Compound	Space group	Case	Theory	Remark	Result
β-Si3N4(0001) slab capped with 6.0 NH2/nm² and 6.0 NH/nm²	-	etch step (*N)2(*NH)Si(OH) + HCl(g) → (*N)2SiCl(OH)···*NH2 (HCl adding across the Si-N back bond (to *NH)), cell area 1.50 nm²	RPBE//r2SCAN+rVV10	not checked against measurements; a proton is already shared or passed in the adsorbed state	adsorption energy before reaction (negative if bound) -0.41 eV
SiO2 (amorphous, 4.1 surface OH per nm²)	-	O atom (in C12H28HfO4; bonded to C and Hf; O-C 1.41 Å, O-Hf 1.93 Å; one of 2 alike) of reacted Hf(OiPr)4 (split into C9H21HfO3 (on O) and C3H7O (on Si)), at a coverage of 0.34/nm²	PBEsol ΔSCF on r2SCAN+rVV10 geometries	its lab check passed, but had no case like this; one small patch, and a learned potential made the glass; the surface is metastable, as it has a lower form; other products may be lower	core-level O 1s binding energy (from the vacuum level of the adsorbate-free surface, calibrated to one measured line) 536.37 eV; core-level O 1s binding-energy shift (relative to the substrate's own line) -1.80 eV
Ge dangling bond (backed by two O and one Ge) with added NH2 near the interface of GeO2 on Ge(001) (model 2)	-	at a depth of 1.2 Å in amorphous GeO2 from interface 1	HSE06	one site in one model; the site was built around H, so may be tight; a lower structure may be missing; its depth differs with its charge; not checked against measurements	binding energy (positive if bound) relative to a free NH2 radical (charge 0 before and after) 3.53 eV; binding energy (positive if bound) relative to a free NH2 radical (Fermi level at the VBM of Ge) 2.91 eV; binding energy (positive if bound) relative to a free NH2 radical (Fermi level at mid-gap of Ge) 3.25 eV; binding energy (positive if bound) relative to a free NH2 radical (Fermi level at the CBM of Ge) 3.24 eV
amorphous multicomponent oxide with In, Ga and Zn cations in a mole ratio of 5:1:6	-	O atom (bonded to 1 In and 3 Zn; 3.29 Å from the defect) at interstitial H (charge -1; as a hydroxyl; nearest metals In at 2.6 Å, In at 2.6 Å, In at 2.6 Å, Ga at 2.7 Å and Zn at 2.9 Å)	LAK on r2SCAN geometries	such values missed their lab check; a learned potential made the glass; it may ionize in a larger cell; metals trap two of the electrons, and in HSE06 such forms are almost never as stable as charge +1; includes a lasting rearrangement of the glass	quadrupole coupling C_Q of ¹⁷O 2.09 MHz
monoclinic hafnium oxide	P2_1/c	Sr-S pair (Sr(Hf)–S(O)), charge -1, spin 1/2, on the O site with 3 Hf at a mean 2.08 Å, about C1 symmetry, nucleus: S with 2 O at 2.33 to 2.56 Å, 3 Hf at 2.44 to 2.73 Å and 1 Sr at 2.92 Å, part of the defect and with the most spin	PBEsol on HSE06 geometries	this charge is never the stable one	quadrupole coupling eQVzz/h of ³³S -27.1 MHz; net spin on the atom (in its Voronoi cell) 0.520 electrons
aqueous [TiOF3(OH)]²⁻/[TiF3(OH)2]²⁻ redox pair with addition of one H⁺	-	-	ωB97M-V/C-PCM//B3LYP-D4 with no outer waters	the same calculation in ωB97M-V/SMD missed its lab check	standard reduction potential vs SHE -0.59 V
monoclinic gallium oxide	-	substitutional Ir impurity at the Ga site (Ir(Ga)), lowest-energy structure taken separately for each charge	HSE06	not checked against measurements	transition level above valence band (+2/+1) 1.07 eV; pressure coefficient of the transition level's height above the valence band (+2/+1) -3 meV/GPa; pressure coefficient of the transition level's depth below the conduction band (+2/+1) 50 meV/GPa
monoclinic (P21/c) Hf0.5Zr0.5O2 with uncompensated vacancies on 3.12% of the O sites	-	clamped to the polar phase's (001) plane at -2% biaxial strain, in its own lowest orientation, one quasi-random Hf16Zr16O62 cell	LDA	not checked against measurements	mean static permittivity (at fixed strain) 18.1; static permittivity normal to the film (at fixed strain, with its long axis along the film's normal and its twofold axis in the film's plane) 15.3; mean optical permittivity 5.72; lowest principal static permittivity (at fixed strain) 15.2; middle principal static permittivity (at fixed strain) 18.6; highest principal static permittivity (at fixed strain) 20.5
h-boron nitride	P6_3/mmc	substitutional Si impurity at the B site (Si(B)), at the measured lattice, charge 0, spin 1/2, about C3v symmetry, nucleus: Si with 3 N at 1.69 Å, part of the defect and with the most spin	DD-PBE0 on HSE06 geometries	the isotropic part lacks core polarization	isotropic ²⁹Si hyperfine coupling a -807 MHz; axial ²⁹Si hyperfine coupling b (A∥ = a + 2b) -62.1 MHz
monoclinic zirconia	-	Sr-N pair (Sr(Zr)–N(O)), charge +2, spin 1/2, on the O site with 3 Zr at a mean 2.09 Å, about C1 symmetry, nucleus: Sr with 7 O at 2.28 to 3.05 Å, part of the defect, 3.39 Å from the atom with the most spin	DD-PBE0 on HSE06 geometries	the isotropic part lacks core polarization	isotropic ⁸⁷Sr hyperfine coupling a -0.37 MHz; axial ⁸⁷Sr hyperfine coupling b (A∥ = a + 2b) -0.16 MHz
AlBrCl* → AlBr* + Cl* on the Al-terminated D0₂₃ ZrAl3(110) surface	-	-	harmonic transition-state theory on optB88-vdW//rev-vdW-DF2	the same calculation in rev-vdW-DF2 missed its lab check on barriers	log10 of the forward rate constant in s⁻¹ (200 °C) 9.6; log10 of the forward rate constant in s⁻¹ (300 °C) 10.1; log10 of the forward rate constant in s⁻¹ (400 °C) 10.5; log10 of the backward rate constant in s⁻¹ (300 °C, per site at unit coverages) 11.3
wurtzite zinc oxide	P6_3mc	Zn-Cu pair (Zn(i)–Cu(Zn)), lowest-energy structure taken separately for each charge	r²SCAN	not checked against measurements	lowest principal value of the elastic dipole (positive if it expands the crystal) (charge +1, Fermi level at the valence band top) 13.3 eV; middle principal value of the elastic dipole (positive if it expands the crystal) (charge +1, Fermi level at the valence band top) 14.3 eV; highest principal value of the elastic dipole (positive if it expands the crystal) (charge +1, Fermi level at the valence band top) 17.9 eV